Computed values

monoclinic ZnIr2Sn2 (space group C2/m); optPBE-vdW; density of states within about 0.4 eV of the Fermi level: 0.465 states/eV per atom
orthorhombic Pd9Al2In (space group Immm); r2SCAN; density of states within about 0.4 eV of the Fermi level: 0.480 states/eV per atom; highest zone-centre vibration of the computed cell: 230.7 cm⁻¹
monoclinic Pd2PtSn4 (space group C2/m); r2SCAN; density of states within about 0.4 eV of the Fermi level: 0.337 states/eV per atom; highest zone-centre vibration of the computed cell: 193.5 cm⁻¹; energy of mixing from Pd3Sn4 and Pt3Sn4 in the C2/m structure: -25.14 meV/atom
In3Al2GaSb6 (space group C2/m); TASK; density of states within about 0.4 eV of the Fermi level: 0.458 states/eV per atom
monoclinic HfV3S3Se5 (space group Pm); rVV10; density of states within about 0.4 eV of the Fermi level: 0.594 states/eV per atom; spin polarisation near the Fermi level: 62.45 %; shear modulus (Hill average): 22.28 GPa; Young's modulus (Hill average): 56.26 GPa; largest spin moment on one atom: 1.162 μB; Poisson's ratio (Hill average): 0.262
monoclinic Ca3In6BiSb2 (space group C2/m); PBEsol; density of states within about 0.4 eV of the Fermi level: 0.434 states/eV per atom; energy of mixing from CaIn2Bi and CaIn2Sb in the P4/mmm structure: 0.566 meV/atom
hexagonal Co6ZnGaPb4 (space group P6/mmm); HSE12s (remark: doubtful: the cell isn't fully relaxed); density of states within about 0.4 eV of the Fermi level: 0.380 states/eV per atom; spin polarisation near the Fermi level: -4.22 %; largest spin moment on one atom: 2.144 μB
orthorhombic BaSrRu4P4 (space group Cmmm); HSE12+SOC; density of states within about 0.4 eV of the Fermi level: 0.217 states/eV per atom; energy of mixing from BaRu2P2 and SrRu2P2 in the I4/mmm structure: 11.33 meV/atom
monoclinic Cu10SnGe (space group C2/m), P = 6 GPa; SG4; density of states within about 0.4 eV of the Fermi level: 0.283 states/eV per atom
Sc4Zr2ZnGaC2 (space group I4/mmm); PBEsol; density of states within about 0.4 eV of the Fermi level: 0.439 states/eV per atom; shear modulus (Hill average): 93.14 GPa; Young's modulus (Hill average): 221.4 GPa; highest zone-centre vibration of the computed cell: 572.1 cm⁻¹; Poisson's ratio (Hill average): 0.189; longitudinal speed of sound in a polycrystal: 7.004 km/s
tetragonal Cu4Al3GaGe4 (space group I4mm); PBEsol+SOC; density of states within about 0.4 eV of the Fermi level: 0.304 states/eV per atom
orthorhombic Ga3N2As (space group Imm2); PBEsol; density of states within about 0.4 eV of the Fermi level: 0.057 states/eV per atom; highest zone-centre vibration of the computed cell: 584.8 cm⁻¹